We ran GFN1-xTB (tight binding) on Pb5STe3Se (space group Imm2) (remark: doubtful: the cell and its end members may not have kept one structure) and found that its ΔE_mix vs. Immm Pb5SSe4 and Immm Pb5STe4 is 11.67 meV atom⁻¹.